Calculations on monoclinic GaBaF5 [C2/c] with r²SCAN yield a Ba 5p electron count per atom (filled states) of 5.9, a band center ε_5p − E_VBM of occupied Ba states of -8.40 eV, a Ga 4s electron count per atom (filled states) of 0.4, a band center ε_4s − E_VBM of occupied Ga states of -4.67 eV, a Ga 4p electron count per atom (filled states) of 0.6 and a band center ε_4p − E_VBM of occupied Ga states of -2.68 eV.
With r²SCAN, we obtain for hexagonal Al4Au6La [P-6m2] a La 5d electron count per atom (filled states) of 2.3, a DOS-weighted average of E − EF over occupied La 5d states of -2.53 eV, a La 4f electron count per atom (filled states) of 0.2, a DOS-weighted average of E − EF over occupied La 4f states of -2.26 eV, an Au 5d electron count per atom (filled states) of 9.6 and a DOS-weighted average of E − EF over occupied Au 5d states of -5.29 eV.